Simulation summary

Cu2MnSiTe4 [I-42m] by r²SCAN (remark: with most of the surface rearranged) → degree of elongation of the equilibrium particle shape 1, Wulff shape flatness 1.22, ⟨γ⟩_Wulff 0.37 J/m^2, formation energy E_f of 5 nm NPs -0.145 eV per atom
orthorhombic TiY₂O₅ [Pnma, No. 62] by r²SCAN → degree of elongation of the equilibrium particle shape 1.11, Wulff shape flatness 1.25, area fraction of the dominant facet family in the Wulff shape 52 %, ⟨γ⟩_Wulff 1.056 J/m^2, formation energy E_f of 5 nm NPs -3.619 eV per atom, equilibrium crystal shape (ECS) sphericity Ψ 0.86
CuRh2Se4 [Fd-3m] by r2SCAN+rVV10 → degree of elongation of the equilibrium particle shape 1, Wulff shape flatness 1, ⟨γ⟩_Wulff 0.985 J/m^2, formation energy E_f of 5 nm NPs -0.330 eV per atom, equilibrium crystal shape (ECS) sphericity Ψ 0.97
GeTe₂ [I4̄2d, No. 122] by r2SCAN+rVV10 → degree of elongation of the equilibrium particle shape 1, Wulff shape flatness 1.02, area fraction of the dominant facet family in the Wulff shape 89 %, ⟨γ⟩_Wulff 0.34 J/m^2, formation energy E_f of 5 nm NPs 0.077 eV per atom, equilibrium crystal shape (ECS) sphericity Ψ 0.88
Nb3S5 [P1] by r²SCAN (remark: with most of the surface rearranged) → degree of elongation of the equilibrium particle shape 1.05, Wulff shape flatness 1.69, area fraction of the dominant facet family in the Wulff shape 26 %, ⟨γ⟩_Wulff 0.94 J/m^2, formation energy E_f of 5 nm NPs -1.166 eV per atom, equilibrium crystal shape (ECS) sphericity Ψ 0.89
InZn₂Zr₂ [Cmmm, No. 65] by r²SCAN → degree of elongation of the equilibrium particle shape 1.09, Wulff shape flatness 1.03, area fraction of the dominant facet family in the Wulff shape 38 %, ⟨γ⟩_Wulff 1.61 J/m^2, formation energy E_f of 5 nm NPs -0.172 eV per atom, equilibrium crystal shape (ECS) sphericity Ψ 0.94
AlCo₄Fe [C2/m, No. 12] by r²SCAN → degree of elongation of the equilibrium particle shape 1.02, Wulff shape flatness 1.01, ⟨γ⟩_Wulff 2.41 J/m^2, formation energy E_f of 5 nm NPs 0.015 eV per atom, equilibrium crystal shape (ECS) sphericity Ψ 0.94
Pb₃As₂Te₂S₄ [R3̄m, No. 166] by r2SCAN+rVV10 → degree of elongation of the equilibrium particle shape 1, Wulff shape flatness 2.14, area fraction of the dominant facet family in the Wulff shape 53 %, formation energy E_f of 5 nm NPs -0.299 eV per atom
In₃ZnEr₄ [P4/mmm, No. 123] by r2SCAN+rVV10 → degree of elongation of the equilibrium particle shape 1.02, Wulff shape flatness 1, ⟨γ⟩_Wulff 1.26 J/m^2, formation energy E_f of 5 nm NPs -0.316 eV per atom, equilibrium crystal shape (ECS) sphericity Ψ 0.94
SnMg₅Sc₆ [Cmmm, No. 65] by r²SCAN → degree of elongation of the equilibrium particle shape 1, Wulff shape flatness 1.01, ⟨γ⟩_Wulff 1.13 J/m^2, formation energy E_f of 5 nm NPs 0.022 eV per atom, equilibrium crystal shape (ECS) sphericity Ψ 0.94
CoZrSi₃ [Cmmm, No. 65] by r²SCAN → degree of elongation of the equilibrium particle shape 1.19, Wulff shape flatness 1.03, area fraction of the dominant facet family in the Wulff shape 52 %, ⟨γ⟩_Wulff 1.852 J/m^2, formation energy E_f of 5 nm NPs -0.394 eV per atom, equilibrium crystal shape (ECS) sphericity Ψ 0.93
zinc-blende HgTe by r2SCAN+rVV10 → degree of elongation of the equilibrium particle shape 1, Wulff shape flatness 1, area fraction of the dominant facet family in the Wulff shape 53 %, ⟨γ⟩_Wulff 0.253 J/m^2, formation energy E_f of 5 nm NPs -0.091 eV per atom, equilibrium crystal shape (ECS) sphericity Ψ 0.93
FeMn₃S₆ [R3̄, No. 148] by r2SCAN+rVV10 → degree of elongation of the equilibrium particle shape 1, Wulff shape flatness 1.24, ⟨γ⟩_Wulff 0.59 J/m^2, formation energy E_f of 5 nm NPs -0.728 eV per atom, equilibrium crystal shape (ECS) sphericity Ψ 0.90
Sn₃La₁₀Sb₃ [P6̄2m, No. 189] by r2SCAN+rVV10 → degree of elongation of the equilibrium particle shape 1, Wulff shape flatness 1.16, area fraction of the dominant facet family in the Wulff shape 33 %, ⟨γ⟩_Wulff 0.97 J/m^2, formation energy E_f of 5 nm NPs -0.762 eV per atom, equilibrium crystal shape (ECS) sphericity Ψ 0.96
Ti₃GeN₂ [P6₃/mmc, No. 194] by r²SCAN → degree of elongation of the equilibrium particle shape 1.47, Wulff shape flatness 1, area fraction of the dominant facet family in the Wulff shape 36.5 %, ⟨γ⟩_Wulff 1.83 J/m^2, formation energy E_f of 5 nm NPs -1.335 eV per atom, equilibrium crystal shape (ECS) sphericity Ψ 0.93
CuNb [Cmcm, No. 63] by r2SCAN+rVV10 → degree of elongation of the equilibrium particle shape 1.02, Wulff shape flatness 1.08, area fraction of the dominant facet family in the Wulff shape 24 %, ⟨γ⟩_Wulff 2.504 J/m^2, formation energy E_f of 5 nm NPs 0.347 eV per atom, equilibrium crystal shape (ECS) sphericity Ψ 0.97